Simulation summary

Q: What does HISS give for Li4Ta3W3 [#38] (remark: doubtful: the cell and its end members may not have kept one structure)?
A: The ΔE_mix vs. I4/mmm Ta3Li2 and I4/mmm W3Li2 is 46.46 meV atom⁻¹.

Task: estimate the DFT (PBEsol) result for Li4TaW5 [#65] (remark: doubtful: the cell and its end members may not have kept one structure).
Answer: ΔE_mix vs. I4/mmm Ta3Li2 and I4/mmm W3Li2 37.74 meV atom⁻¹